DFT results

formula & system & theory & remark & result \\
\hline
GaP & germanium atom occupying a phosphorus lattice site, charge -1, no free-carrier scattering, 1e20 defects/cm³ & HSE06 (partly with r2SCAN force constants) + T-matrix and Boltzmann transport & the same calculation in r2SCAN missed its lab check on dopants that give free carriers & lattice thermal conductivity at 300 K with defect scattering from the mass difference only 79.4 W/mK \\
3C-SiC & boron interstitial, charge +1, no free-carrier scattering, 1e20 defects/cm³ & HSE06 (partly with r2SCAN force constants) + T-matrix and Boltzmann transport & the same calculation in r2SCAN missed its lab check on dopants that give free carriers; the defect's scattering is probably a little low; may not be converged in the phonon mesh; from a small supercell, whose images affect the defect strongly & lattice thermal conductivity κ_L at 300 K for a boundary mean free path of 20 nm 30.2 W/mK; lattice thermal conductivity κ_L at 300 K for a boundary mean free path of 100 nm 70.1 W/mK; lattice thermal conductivity κ_L at 300 K for a boundary mean free path of 1000 nm 147 W/mK \\